Computed values

Formula & Space group & Case & Functional & Remark & Result \\
\hline
monoclinic Ca$_2$Sr$_4$P$_3$At$_3$ & C2/m, no. 12 & - & r²SCAN & - & energy of formation -1.7 eV/atom \\
MnCuF6 & R-3 & - & CHGNet 0.3.0 (machine-learned potential) & not the ground state & bulk modulus 35 GPa \\
tetragonal RhZr$_2$Mg & P4mm, no. 99 & at 6 GPa & HSE & - & density of states within about 0.2 eV of the Fermi level 0.357 states/eV per atom; mean Fermi velocity 5.136 10⁵ m/s \\
Ni2CuAl4 & I4/mmm & - & HSE & - & density of states within about 0.2 eV of the Fermi level 0.241 states/eV per atom; shear modulus (Hill average) 71.40 GPa; Young's modulus (Hill average) 182.0 GPa; elastic constant C11 200.1 GPa; elastic constant C12 105.2 GPa; elastic constant C13 98.96 GPa \\
monoclinic NiCo$_3$F$_4$Br$_4$ & Cm, no. 8 & - & r²SCAN & - & calculated band gap 1.5 eV \\
tetragonal Al$_3$Au$_4$Hf & P4/mmm, no. 123 & - & GGA-PBEsol & - & density of states within about 0.2 eV of the Fermi level 0.250 states/eV per atom; shear modulus (Hill average) 30.09 GPa; Young's modulus (Hill average) 84.44 GPa; elastic constant C11 195.8 GPa; elastic constant C12 103.9 GPa; elastic constant C13 131.6 GPa \\
hexagonal VTiB$_4$ & P6/mmm, no. 191 & 1 + 1 superlattice & LDA & - & density of states within about 0.4 eV of the Fermi level 0.322 states/eV per atom \\
tetragonal Al$_2$ZnTe$_4$ & I$\bar{4}$, no. 82 & on the lattice of CdAl2Te4 & LDA & - & calculated band gap 1.5 eV \\